Compound; Space group; System; Functional; Mean atomic volume [Å³ per atom]
ordered Zr0.5Ti0.5PdSi; R3m; +2.4% (11-20) biaxial strain; PET-OMat-S (machine-learned potential); 18